Simulation summary

Calculations on orthorhombic VNa5O4F2 (Amm2, orthorhombic) with r²SCAN yield an average Bader charge of Na of 0.88 e, an average Bader charge of V of 2.23 e, an average Bader charge of O of -1.22 e and an average Bader charge of F of -0.89 e.